When Ga6N5P [Cm] (under biaxial strain of +4.5% in the (001) plane, other dimensions fixed) is calculated with GFN1-xTB (tight binding), the energy relative to the unstrained cell is 33.99 meV/atom and the mean in-plane stress, positive in tension is 7.532 GPa.

When ordered Ge0.5Si0.5O2 [C2] ([001] axis strained uniaxially by +3%) is calculated with DFT (r2SCAN), the longest distance from Si to its first shell of neighbours is 1.624 Å and the mean transverse strain is -1.119 %.

When hexagonal dicobalt germanide [P63/mmc] (at a pressure of 8 GPa) is calculated with DFT (r2SCAN), the density of states within about 0.2 eV of the Fermi level is 0.852 states/eV per atom.

When hexagonal gallium mononitride is calculated with DFT (PBE), the lowest optical phonon at the zone centre (negative if imaginary) is 137.5 cm⁻¹, the mean electronic relative permittivity is 5.984 and the long-wavelength refractive index (mean over directions) is 2.446. When GaN (P63mc) is measured, the electronic permittivity is 5.35 (hexagonal, 298 K) and the refractive index is 2.6 (wurtzite, at 360 nm, near band-gap wavelength).

When triiron silicide [Fm-3m] (at a pressure of 5 GPa) is calculated with DFT (r2SCAN), the net moment is 1.6 μB/atom. Experimentally, Fe3Si (D0_3, Fm-3m) at ambient pressure has a saturation moment per atom of 1.27 μB (6.5 K, bulk, prepared at 800 C).

When ordered TaWGe1.5Si2.5 [Pm] (+3.6% strain along [001], no Poisson relaxation) is calculated with BLYP, the density of states within about 0.4 eV of the Fermi level is 0.281 states/eV per atom.

We ran DFT (r2SCAN) on ScGa2Al3N6 [Cm] and found that its hole mass (harmonic mean over directions) is 1.550 m_e.

We ran PET-OMAD-S (machine-learned potential) on niobium(III) nitride [P63mc] and found that its lowest optical phonon at the zone centre (negative if imaginary) is 111.8 cm⁻¹.

We ran DFT (PBE) on ordered PdGe0.25Si0.75 [Pm] ([100] axis strained uniaxially by +1%) and found that its density of states within about 0.2 eV of the Fermi level is 0.267 states/eV per atom, its energy relative to the unstrained cell is 0.402 meV/atom and its uniaxial stress, positive in tension is 0.880 GPa.

When Bi2MnFeO6 [P4/mmm] (at a pressure of 8 GPa) is calculated with DFT (PBE), the density of states within about 0.2 eV of the Fermi level is 0.354 states/eV per atom, the spin polarisation near the Fermi level is -42.99 % and the largest spin moment on one atom is 3.123 μB.

When GaSc2N3 [P3m1] is calculated with DFT (LDA), the volume is 13 Å³/atom.

We ran PBE+U on Na4CrF7 [F-43m] and found that its lattice constant a is 9.392 Å.

We ran DFT (LDA) on TaMoS4 [P-6m2] (remark: doubtful: it includes the strain energy of another functional's geometry) and found that its energy of formation is -1.2 eV/atom.

We ran DFT (r2SCAN) on WOs2Al [Fm-3m] and found that its density of states within about 0.2 eV of the Fermi level is 0.653 states/eV per atom and its mean Fermi velocity is 3.588 10⁵ m/s.

When TiCoAgAl [P4mm] is calculated with DFT (PBEsol), the elastic constant C33 is 181.9 GPa, the elastic constant C44 is 83.08 GPa, the Poisson's ratio (Hill average) is 0.330, the longitudinal speed of sound in a polycrystal is 5.529 km/s, the transverse speed of sound in a polycrystal is 2.786 km/s and the elastic Debye temperature is 385.8 K.

When ordered In0.5Al0.5N [P3m1] is calculated with DFT (PBE), the theoretical band gap is 0.5 eV. Measurements on In0.5Al0.5N (alloy, wurtzite, P63mc) find an optical gap of 2.56 eV (film, sputtered on sapphire, degenerate n-type 10^20-10^21 cm-3, Burstein-Moss shifted).

When ordered LuTa0.5Nb0.5O4 [C2] is calculated with DFT (r2SCAN), the mean distance from the Lu site to its 8 nearest neighbours is 2.323 Å.

When Mg2LaNi9 [R-3m] is calculated with DFT (PBEsol) (remark: doubtful), the net moment is 0.2 μB/atom.

We ran DFT (LDA) on AsB3O6 [C2] and found that its mean electron mass is 1.22 m_e.

We ran DFT (PBEsol) on ScMnNi2P2 [Pmn21] (+3% biaxial strain parallel to (001)) and found that its density of states within about 0.4 eV of the Fermi level is 0.540 states/eV per atom, its spin polarisation near the Fermi level is 6.56 %, its largest spin moment on one atom is 3.297 μB, its energy relative to the unstrained cell is 15.29 meV/atom and its mean in-plane stress, positive in tension is 6.453 GPa.

When Ga4SbN3 [P-43m] is calculated with DFT (LDA) (remark: doubtful), the density of states within about 0.2 eV of the Fermi level is 0.243 states/eV per atom.

When InGa4P4Sb [R3m] is calculated with hybrid DFT (HSE06), the theoretical band gap is 0.4 eV.

We ran DFT (r2SCAN) on Ba2TiRuO6 [P4/mmm] (remark: doubtful) and found that its largest spin moment on one atom is 1.415 μB.

We ran GW (G0W0@PBE) on ordered In0.25Ga0.5Al0.25P [Amm2] (under biaxial strain of -3% in the (100) plane, other dimensions fixed) and found that its theoretical smallest direct gap is 1.759 eV.

When ordered Hf0.5Zr0.5C [R-3m] ([1-100] axis strained uniaxially by -3.6%) is calculated with DFT (PBE), the density of states within about 0.2 eV of the Fermi level is 0.145 states/eV per atom, the energy relative to the unstrained cell is 22.04 meV/atom and the uniaxial stress, positive in tension is -15.15 GPa.

We ran revPBE on a sheet of MoS2 (-1.6% biaxial strain in its plane) and found that its electron affinity is 3.9 eV.

We ran rVV10 on Mn2SSe [P4mm] (+1% biaxial strain in the (001) plane) and found that its volume is 21 Å³/atom.

When ordered Hf0.5Zr0.5TaSi2 [Pmm2] is calculated with DFT (PBE), the density of states within about 0.2 eV of the Fermi level is 0.449 states/eV per atom.

When WSTe [Cm] ([100] axis strained uniaxially by -1.6%) is calculated with PBE+D3(BJ) (remark: doubtful), the mean electron mass is 0.54 m_e.

We ran DFT (PBE) on MnP-type NiSi [Pnma] and found that its longest distance from Ni to its first shell of neighbours is 2.701 Å.

When Pt2HgSe3 [P-3m1] is calculated with DFT (PBEsol), the energy of formation is -0.4 eV/atom.

When Cd2AsI [R3m] is calculated with PBE+D3(BJ), the lowest optical phonon at the zone centre (negative if imaginary) is 28.52 cm⁻¹.